formula; case; functional; remark; result
gaseous NbMe; name: methylniobium; ωB97M-V//ωB97X-D3(BJ); "not checked against measurements; a ground state's spin is unsure"; "adiabatic electron affinity 0.67 eV; negative-ion vertical detachment energy 0.67 eV"
amorphous In-Ga oxide (In:Ga = 1:1); "In atom (bonded to 6 O; 2.85 Å from the defect) at interstitial H (charge -1; as a hydroxyl; nearest metals Ga at 2.3 Å, In at 2.5 Å, In at 2.7 Å, In at 2.7 Å and In at 2.9 Å)"; r²SCAN; "such values missed their lab check, which had only other elements; a learned potential made the glass; metals trap two of the electrons, and in HSE06 such forms are almost never as stable as charge +1; the sign means little, as η is near 1"; "¹¹⁵In quadrupolar coupling constant C_Q -171 MHz; quadrupolar asymmetry 0.95"
Cu substituting for Ru at the Σ3 (111)[1-10] symmetric tilt grain boundary in CsCl-type RuAl; 1.62 solute atoms per nm²; r²SCAN; the solute's site lies off the boundary plane; "closest Cu-Ru approach 2.46 Å; closest Cu-Al approach 2.46 Å; net Bader charge of the Cu solute atom -0.98 e; change in grain boundary normal expansion with respect to the clean boundary -0.01 Å"
O_i defect in amorphous In-Ga-Zn oxide, cation ratio In:Ga:Zn = 2:1:2; site with a peroxide configuration at q = 0, one O bonded to two Zn (1.94, 1.95 Å), the other to Ga (1.90 Å) and Zn (2.10 Å); r²SCAN; "a learned potential made the glass; not checked against measurements, and a related check on crystals missed; one site in one model"; trap level E_t − E_v (2-/0) 0.70 eV
elementary step SiBr₂Cl* → SiBrCl* + Br* on the Si-terminated (210) surface of TiSi (cell with b < c < a); -; r²SCAN+rVV10//rev-vdW-DF2; not checked against measurements; ΔE_rxn (species adsorbed separately) -0.08 eV
PbTiO₃ perovskite; (001) film at +1% biaxial strain, space group Amm2; r²SCAN+rVV10; not checked against measurements; "ECoN(Ti) 4.9; Δr_max(Ti) from the ideal site 0.28 Å; Δr_max(O) from the ideal site 0.03 Å"
interstitial Mo inside the layer in free-standing monolayer 2H-MoTe2; -; r²SCAN+rVV10; not checked against measurements; "E_f(q = 0), μ_Mo = μ(bcc Mo) 2.13 eV; energy of formation when neutral, molybdenum-rich environment 2.13 eV; energy of formation when neutral, tellurium-rich environment 2.79 eV"
amorphous In-Ga oxide (In:Ga = 1:5); O atom (bonded to 1 In and 2 Ga at 1.86 to 2.15 Å), defect-free, quenched sample 1; HSE06 on r²SCAN geometries; "such values missed their lab check; a learned potential made the glass"; ¹⁷O quadrupole coupling C_Q (eQV_zz/h) 6.86 MHz